Computed values

trigonal Hf3TeSe5 in P31m by r2SCAN+D3(BJ) => theoretical density 7.388 g/cc, average nearest-neighbor distance 2.684 Å, unit-cell parameter a 6.561 Å, unit-cell parameter c 6.378 Å, average distance from the Hf site to its 6 nearest neighbors 2.704 Å